DFT results

double perovskite Cs2AgInF6 (Fm-3m); HSE06; calculated min. direct gap 4.14 eV
KBaBiCl$_6$ (#7); HSE06; calculated min. direct gap 4.76 eV
KLaCo$_2$O$_5$ (#123); r2SCAN+U; calculated min. direct gap 0.97 eV
SrS$_2$ (strontium disulfide) (#140); HSE06; calculated min. direct gap 3.03 eV